DFT results

Calculations on Eu substituting for Gd in M-type GdTaO4 (space group C2/c) (1 in 4) with HSE06 hybrid DFT yield a theoretical energy gap between occupied and unoccupied states of 3.598 eV, a net μ$_{spin}$ per cell of 27 Bohr magnetons and a largest atomic spin magnetic moment of 6.843 Bohr magnetons.

With PET-MAD-S 1.6 (machine-learned potential), we obtain for Na$_2$CuAs (space group Cmcm, orthorhombic) a polycrystalline shear modulus in the Voigt-Reuss-Hill approximation of 19.73 GPa, a modulus of elasticity (Hill average) of 49.11 GPa, a VRH Poisson's ratio of 0.244, a longitudinal wave speed c$_L$ in a polycrystal of 3.960 km/s, a polycrystalline transverse sound velocity of 2.304 km/s and a Debye temperature from elastic constants of 277.6 K.

Calculations on Sb-site Sn (4-fold site) in La$_2$IrNi$_4$Sb$_3$ (space group P-4m2, tetragonal) (16.7% Sn) with r2SCAN meta-GGA yield an a of 4.320 Å, a c lattice constant of 10.31 Å, an average distance from the dopant site to its 4 nearest neighbors of 2.548 Å and a volumetric strain based on volume per atom of -0.029 %.

Calculations on Pb3SSeTe(010) surface (space group P2_1/m, #11) (8.7-Å-thick slab) with HSE06 hybrid DFT yield a theoretical lowest direct band-gap energy E$_{dir}$ of 1.783 eV.

With HSEsol, we obtain for a neutral vacant Ni site in Pt$_2$Ni$_2$Cu$_2$Al$_9$ (space group P-3m1, trigonal) (45-atom cell) an electronic density of states near the Fermi level (within about 0.4 eV) of 0.194 states/eV per atom.

Calculations on a free-standing 2D crystal of TeSe$_2$ (space group C2, monoclinic) (2 layers) with HSE06+D3 yield a theoretical electronic band gap of 2.22 eV.

With HSE06 hybrid DFT, we obtain for a RhNi$_2$Zn$_3$(101) slab (space group P4/mmm, tetragonal) (11.0 Å film) a theoretical electronic band gap of 0.00 eV.

With r²SCAN+D3(BJ), we obtain for SiSbSe$_3$ (space group R-3, rhombohedral) a mean atomic volume of 26.3 A^3/atom.